Mg3Pd2Au4Zn3 (Imm2) by OFR2 -> calculated E_gap 0.0 eV
Co8ZnCdSi6 (#146) by TM -> calculated E_gap 0.0 eV
Cs2PdI2Cl4 (#139), (100) facet, 8.0 Å thick by HSE06 -> calculated E_gap 2.8 eV
GdFe2B2 (#139), (101) facet, 10.0 Å thick by HSE06 -> calculated E_gap 0.0 eV